DFT results

formula & symmetry & functional & remark & ΔE$_{f}$ [eV/atom] \\
\hline
NbTi$_{5}$ & Cmmm, orthorhombic & r2SCAN & doubtful: it includes the strain energy of another functional's geometry & 0.1 \\
GeSe$_{2}$Sn$_{2}$Te & P3m1, trigonal & PBEsol & - & -0.3 \\
Ag$_{3}$Al$_{2}$InSe$_{6}$ & I-4, tetragonal & MACE-MPA-0 (machine-learned potential) & - & -0.6 \\
CuPd$_{2}$Sn$_{4}$ & R-3m, rhombohedral & N12 & - & -0.4 \\
AlCa$_{2}$Sr & P4mm, tetragonal & PBEsol & - & -0.1 \\
YHBr2 & P63/mmc & rVV10 & - & -1.8 \\
ordered Ga$_{0.8}$Al$_{0.2}$P$_{0.8}$As$_{0.2}$ & I-4m2, tetragonal & PBEsol & - & -0.4 \\
InO$_{3}$PSr$_{3}$ & P6$_{3}$/mmc, hexagonal & SevenNet-0 (machine-learned potential) & - & -1.7 \\
ordered Cd$_{0.6}$Hg$_{0.4}$Se & R3m, rhombohedral & r2SCAN & - & -0.6 \\
ordered Fe$_{2}$Sb$_{0.25}$As$_{0.5}$P$_{0.25}$ & Imm2, orthorhombic & SevenNet-l3i5 (machine-learned potential) & - & -0.2 \\
AsGeLa$_{2}$Pd$_{2}$ & P-6m2, hexagonal & rev-vdW-DF2 & - & -1.1 \\
InO$_{2}$Sb & P6$_{3}$/mmc, hexagonal & SevenNet-0 (machine-learned potential) & - & -1.2 \\